Calculated properties

Calculations on antipolar Pbca-Hf0.5Zr0.5O2 with 6.25% of the host cations replaced by lutetium and 1.56% of the oxygen sites left vacant to compensate (epitaxially strained to the (111) plane of the polar phase at 0% biaxial strain, in its own lowest-energy orientation, single Hf15Zr15Lu2O63 SQS) with r2SCAN+rVV10 yield an effective coordination number (ECN) of Lu of 6.4, a mean bond length at Lu sites of 2.218 Å, an effective coordination number (ECN) of Hf of 6.8, a mean bond length at Hf sites of 2.134 Å, an effective coordination number (ECN) of Zr of 6.7 and a mean bond length at Zr sites of 2.146 Å.